PBE+rVV10L predicts that WSTe (P3m1, #156) (in the HfSTe lattice) (remark: doubtful) has a DOS within ~0.2 eV of EF of 0.406 states/eV per atom. DFT (LDA) gives Ti₃LiO₄ (Cmmm, #65) a DOS within ~0.2 eV of EF of 0.439 states/eV per atom. DFT (LDA) gives TaZrSi₂ (Pmm2, #25) (remark: doubtful: the average over energy may be far from the value at the Fermi level itself, and can even change the other way) a DOS within ~0.2 eV of EF of 0.551 states/eV per atom. LAK predicts that KCaWNbO6 (F-43m) (at 2.5 GPa) has a DOS within ~0.2 eV of EF of 0.237 states/eV per atom. DFT-PBEsol gives rutile niobium dioxide (P4₂/mnm, #136) a DOS within ~0.2 eV of EF of 0.507 states/eV per atom, a Voigt–Reuss–Hill shear modulus of 97.38 GPa, an E_Hill of 259.1 GPa, a C11 of 337.9 GPa, a C12 of 256.1 GPa and a C13 of 187.9 GPa. In the lab, NbO2 (tetragonal, I41/a) shows a shear modulus of 97.19 GPa (296 K, Hill average from single-crystal constants, ultrasonic pulse). DFT-PBE predicts that Ni₃PtGeSi₃ (Pm, #6) (at p = 3 GPa) has a DOS within ~0.2 eV of EF of 0.297 states/eV per atom. DFT-PBE gives Al₂Sn (I4/mmm, #139) (in the GaAl₂ lattice) a DOS within ~0.2 eV of EF of 0.420 states/eV per atom. DFT (LDA) predicts that In₂Se₂HI (Pmm2, #25) (in the Y₂Se₂HI lattice) has a DOS within ~0.2 eV of EF of 0.542 states/eV per atom. DFT-PBEsol gives beta-brass (ZnCu) (Pm3̄m, #221) a DOS within ~0.2 eV of EF of 0.245 states/eV per atom, a direction-averaged Drude plasma frequency of 9.775 eV and a directionally averaged resistivity–mean free path product of 7.006 10⁻¹⁶ Ω m². SCAN gives W₂NbCN₂ (P6̄m2, #187) (-2.4% (0001) biaxial strain, out-of-plane dimension fixed) a DOS within ~0.2 eV of EF of 0.264 states/eV per atom. DFT-PBEsol predicts that copper(II) oxide (CuO) (P4₂/mmc, #131) (uniaxial [001] strain of -1.2%) has a DOS within ~0.2 eV of EF of 0.545 states/eV per atom and a Fermi velocity averaged over the Fermi surface of 3.052 10⁵ m/s. DFT-PBEsol predicts that a sheet of SnZrS2Te2 (-0.75% biaxial strain in its plane) has a DOS within ~0.2 eV of EF of 0.280 states/eV per atom.